Computed values

B2 ScRu in #221, r²SCAN geometry by HSE06 + Boltzmann transport with a constant relaxation time (remark: the same calculation in r2SCAN missed its lab check on Hall coefficients for a constant mean free path) => low-field Hall coefficient R_0 at T = 295 K 0.495 ×10⁻¹⁰ m³/C
amorphous Ga-Zn mixed oxide with a molar Ga-to-Zn ratio of 1:2, O atom (bonded to 1 Ga and 2 Zn; 1.73 Å from the defect) at interstitial H (charge +1; as a hydroxyl; nearest metals Ga at 2.4 Å, Zn at 2.4 Å, Zn at 2.4 Å, Zn at 2.7 Å and Zn at 2.9 Å) by DFT (r2SCAN) (remark: such values missed their lab check; a learned potential made the glass; includes a lasting rearrangement of the glass) => C_Q(¹⁷O) 3.60 MHz, quadrupolar asymmetry parameter η_Q 0.65
adsorbate-free Ir(111), Cl atom (in CH3Cl2Si; bonded to Si, and to Ir of the surface) of reacted SiMeCl3 (split into CH3Cl2Si (on Ir) and Cl (on Ir)), coverage = 0.98/nm2 by r2SCAN ΔSCF on r2SCAN+rVV10 geometries (remark: not checked against measurements; other products may be lower) => core-level Cl 2p3/2 binding-energy shift (relative to Cl bonded to Si in gaseous SiMeCl3, after adding the adsorbate-free surface's work function) -1.91 eV, initial-state part of the Cl 2p3/2 shift (relative to Cl bonded to Si in gaseous SiMeCl3, after adding the adsorbate-free surface's work function) 1.06 eV, final-state (screening) part of the Cl 2p3/2 shift (relative to Cl bonded to Si in gaseous SiMeCl3, after adding the adsorbate-free surface's work function) -2.97 eV
single Rh adatom at a B-type step on Rh(111) with 50% In in the edge row, at every other site by DFT-PBEsol (remark: the same calculation in r2SCAN+rVV10 missed its lab check on metal adatoms; the added element's arrangement is assumed; one such structure, met by chance) => adsorption energy referenced to the free atom, for the incorporated or reconstructed state -6.481 eV
SrTiO3 (perovskite, 8 f.u. cell, 2 Ba in place of Sr), one quasi-random realization, no residual stress by r2SCAN+rVV10 (remark: not checked against measurements) => energy with respect to 0.75 SrTiO3 + 0.25 BaTiO3 in their perovskite phases 12.9 meV per formula unit
OCH2CF3⁻ formation from ZrCl3(OCH2CF3) by gas-phase DEA with loss of neutral ZrCl3 by B2GP-PLYP-D3(BJ)//ωB97X-D3(BJ) (remark: not checked against measurements) => thermochemical threshold at 0 K 2.63 eV
α-cristobalite SiO2(101) with single silanols (one OH per surface Si) at 4.9 per nm², reaction O-HfBr3* + H2O + H2O → O-HfBr2(OH)* + HBr + H2O (co-reactant's ligand exchange; following O-H* + HfBr4 → O-HfBr3* + HBr; the grafted Hf is bonded to one O and one OH of the surface), periodic surface cell, 1.63 nm² by ωB97M-V//r2SCAN+rVV10 (remark: r2SCAN+rVV10 missed its lab check on barriers; a lower path may exist; the products lie above the transition state; the saddle covers only part of the step) => E_a (relative to the adsorbed state) 1.37 eV, E_TS relative to separated reactants -0.42 eV, overall energy barrier including desorption (largest rise from any state to a later one) 2.01 eV
SiCl4 on 1 ML F-capped Si(111) (one F atop each top Si), 0.87 intact molecules per nm² by rev-vdW-DF2//r2SCAN+rVV10 (remark: not checked against measurements; an idealized termination) => adsorption energy (negative if bound) -0.25 eV
wurtzite Al0.67Sc0.33N with Ga on 16.7% of the cation sites, stress-free, one quasi-random Al24Sc16Ga8N48 cell by r2SCAN+rVV10 => v_L along c at constant D 8.29 km s⁻¹
hydroxylated α-Al2O3(0001) (15.3 bridging OH per nm²) with adsorbed BH3, 0.73 intact molecules per nm² by ωB97M-V//r2SCAN+rVV10 (remark: not checked against measurements; counts from the monomer, though the vapour can be largely dimers) => adsorption energy (negative if bound) -1.62 eV
first transition state in the aqueous cleavage of the Si-Si bond of Si(OH)3-SiH3 (a cluster model of silicon) by F⁻, 6 further explicit waters, etchant at 1 mol/L, associative path; at this point: Si-F forms by ωB97M-V/SMD//B3LYP-D4 => Si-Si Wiberg bond order (bond to the leaving group) 0.89, IAO charge on the central Si atom 1.52 e, IAO charge on the leaving Si 0.30 e, WBI of the forming Si–F bond 0.22
the reaction CH2OH* → CHOH* + H* on Si-terminated PtSi(011) (axes b < a < c) by rev-vdW-DF2 (remark: not checked against measurements) => Δ_rE for separately adsorbed species 0.38 eV